We ran r2SCAN with the RPA's correction on a neutral O vacancy in Sr2BiAlO6 in Fm-3m and found that its energy of a vacancy of O with the RPA's correction is 1.79 eV.
When a neutral O vacancy in La3Al2O7 in I4/mmm is calculated with r2SCAN with the RPA's correction, the energy of a vacancy of O with the RPA's correction is 6.11 eV.